DFT results

At the VASP (PBEsol) level, Li-doped CuGaSe2 (10^19 cm⁻³) grown at 600 °C with an anion share of 1 and a Cu share of 1 (remark: a lower limit) shows a log10 of the solubility per cm³ of 21.50. At the r2SCAN+rVV10 level, rhombohedral BiI3 in R-3 shows a formation energy of -0.5 eV per atom. In the lab, BiI3 (R-3) shows a formation enthalpy of -150 kJ/mol, or -0.389 eV/atom (298 K). According to DD-RSH-CAM with spin-orbit coupling, ZnBeS2 in P-4m2, tetragonal has a theoretical excess of the least direct gap over the band gap by DD-RSH-CAM of 0.05 eV. According to PBEsol, CaNi4Ga2 in P4_2/mnm, tetragonal (compare: mixture) has a volume in PBEsol of 13.82 Å³ per atom and a formation energy in PBEsol of -0.377 eV per atom. At the DFT code (LDA, rigid bands) level, CN|Si2|H at +2.5% strain with 15×10¹² electrons per cm² shows a Stark shift of the gap of 13 meV, a gate voltage of -2.44 V and a capacitance-equivalent thickness of 1.75 nm. At the PET-MAD (on structures that it relaxed, not DFT) level, the (001) facet of ThMn2Si2 in I4/mmm, tetragonal shows a barrier to splitting gaseous NH3 by a learned potential, which relaxed the structures of 0.05 eV and a barrier to splitting adsorbed NH3 by a learned potential, which relaxed the structures of 0.84 eV. According to our DFT code (r2SCAN), iridium on (110)-oriented GaP capped with 3 atomic layers of silicon has an electron barrier of 1.31 eV. At the r2SCAN level, Mg2Ni2Sn in P4/mbm, tetragonal shows a magnetic moment of 0.0 μB per atom. According to HSE06+D3, ZnIn2Te2O10 in P-42_1m, tetragonal has a volume of 12 Å³ per atom. According to r2SCAN, ZrPt2Zn in Fm-3m, cubic has a formation energy of -0.9 eV per atom. At the VASP (PBE) level, the high-κ/metal gate stack of NbN, 1.4 nm HfO2 and 0.7 nm interfacial SiO2 whose cap plane holds 1 Sc, oxygen plane 3 N, contact plane 4 W and second plane 4 C shows a threshold voltage of 0.295 V, a log10 of the gate leakage of -2.04 A/cm², a channel charge of 6.58 10¹²/cm² and an effective work function of 4.49 eV. According to r2SCAN, Li3Mg2Ga3O8 in R-3m, rhombohedral has a density of 4.73 g/cm³, an energy above competing phases of 20 meV/atom and a cohesive energy of 4.83 eV/atom. At the r2SCAN level, LaEuRu6B4 in Pmmm, orthorhombic (remark: the magnetic order is undecided) shows a largest atomic moment of 6.60 μB, a magnetisation of 0.39 T, a size of the spin polarisation at Fermi level of 24 % and a lead of parallel spins over the best other order of 3 meV per magnetic atom. According to PBEsol, at 300 K with vibrations, SrIr3B2 in P6/mmm has a volume at 300 K with vibrations by PBEsol of 13.61 Å³ per atom. At the r2SCAN level, the (10-10) facet of Ba2IrPt in P-3m1, trigonal shows a surface energy of 0.6 J/m². According to r2SCAN, KH3F4 in R3, rhombohedral has a theoretical least direct gap of 7.95 eV. At the PBE level, the (210) facet of SrPd in Pm-3m, cubic (remark: perhaps lowered by a distortion) shows a surface energy of 0.7 J/m². According to PBE, La2IrAg in Fm-3m, cubic has a formation energy of -0.4 eV per atom. According to r2SCAN, La2NiIr in Fm-3m, cubic has an energy above competing phases of 124 meV/atom. According to r2SCAN, Ba5Pd2H3 in C2/m, monoclinic has a magnetic moment of 0.0 μB per atom. At the r2SCAN level, TbRu2Si2 in I4/mmm shows a surface energy of the lowest termination of the easiest face of 1.19 J/m² and a work function of the lowest termination of the easiest face of 2.46 eV. At the Quantum ESPRESSO (PBE) level, a 4H-GeSi3C4 epilayer (10 µm, 1E16 cm⁻³ doping) (remark: an upper limit) shows a log10 of the tunnelling current at breakdown of -20 A/cm². According to HSE (33% exact exchange) defect energies in mass action, 1000 °C-grown ZnTe + 5% CdTe alloy (anion share 0.4, P dopant at 10^19.3 atoms/cm³) has a log10 of the holes per cm³ of 19.30, a log10 of the compensating charge per cm³ of 16.68 and a supersaturation of -0.0408 eV. At the r2SCAN level, LuCo2B2C in I4/mmm, tetragonal (no spin) shows a formation energy of -0.4 eV per atom.